compound; space group; system; functional; superconducting transition temperature at a doping of 0.1 electrons per atom [K]; superconducting transition temperature from anisotropic theory with 0.1 added electrons per atom [K]; λ at an electron doping of 0.1 e/atom; ω_log at an electron doping of 0.1 e/atom [meV]
rhombohedral Al4C3; R-3m; carriers: electrons, per-atom: 0.1; PBEsol; 17.7; 19.6; 0.84; 30.5
1T-SnSe2; -; carriers: electrons, per-atom: 0.1; PBEsol; 4.1; 4.4; 0.72; 10.0